r2SCAN-L run on SnGeSi₇C₃ in Cm (remark: doubtful: it includes the strain energy of another functional's geometry) finished: ΔE_mix vs. Cm Ge₂Si₇C₃ and Cm Sn₂Si₇C₃ = 48.39 meV/atom